Ca2HfTiAs4 (space group P2/m)
functional: DFT (r2SCAN)
elastic constant (C11): 143 GPa
elastic constant (C12): 39.0 GPa
elastic constant (C13): 51.1 GPa
elastic constant (C22): 143 GPa
elastic constant (C23): 51.6 GPa
elastic constant (C33): 132 GPa